At the r2SCAN level, Ti4AlBi2 [#140] shows a net magnetization of 0.55 Bohr magnetons per atom.
According to r2SCAN, K2NaAlO3 [#12] has a net magnetization of 0.00 Bohr magnetons per atom.
According to r2SCAN, NbFeGe [#189] has a net magnetization of 0.00 Bohr magnetons per atom.
According to r2SCAN, Sr3Zr2O7 [#63] has a net magnetization of 0.00 Bohr magnetons per atom.
At the r2SCAN+rVV10 level, LaPdGa3 [#119] shows a net magnetization of 0.00 Bohr magnetons per atom.
According to r2SCAN, CuAlOSe [#129] has a net magnetization of 0.00 Bohr magnetons per atom.
At the r2SCAN level, Nb6W5Rh [#71] shows a net magnetization of 0.00 Bohr magnetons per atom.
According to r2SCAN, tetragonal perovskite SrSnO3 has a net magnetization of 0.00 Bohr magnetons per atom.
According to r2SCAN, Zn2TeO5 [#63] has a net magnetization of 0.00 Bohr magnetons per atom.
According to r2SCAN+rVV10, SeO3 [#40] has a net magnetization of 0.00 Bohr magnetons per atom.
At the r2SCAN+U level, Ag3CoF6 [#14] shows a net magnetization of 0.00 Bohr magnetons per atom.
According to r2SCAN, KH2PO3S [#8] has a net magnetization of 0.00 Bohr magnetons per atom.